Simulation summary

When CdZnMg4O6 in Pm, No. 6 is calculated with DFT-PBEsol, the V/N is 10.1 A^3/atom.